First-principles data

When hexagonal copper(II) selenide is calculated with DFT-r2SCAN, the net magnetization is 0.00 μB/atom.
When ScAlGe [P4/nmm, #129] is calculated with DFT-r2SCAN, the net magnetization is 0.00 μB/atom.
We ran DFT-r2SCAN on tetragonal inverse spinel zinc germanate and found that its net magnetization is 0.00 μB/atom.
When LiMgGa [Pnma, #62] is calculated with DFT-r2SCAN, the net magnetization is 0.00 μB/atom.
When BiOAt [Pnma] is calculated with r2SCAN+rVV10, the net magnetization is 0.00 μB/atom.
We ran DFT-r2SCAN on CsSbAsF7 [P-1, #2] and found that its net magnetization is 0.00 μB/atom.
We ran DFT-r2SCAN on thallium phosphide [P3_121, #152] and found that its net magnetization is 0.00 μB/atom.
When CsTaB2O6 [Pmn2_1, #31] is calculated with DFT-r2SCAN, the net magnetization is 0.00 μB/atom.